First-principles data

Sc6RhAs2 (P-62m), (10-10) surface, film 6.3 angstroms in thickness by TM => work function 3.19 eV
Y3PtZn3Si2, (10-10) film, about 12 Å thick (on the ordered crystal's own axes), with Lu for the outermost Y by AM05 => work function 2.84 eV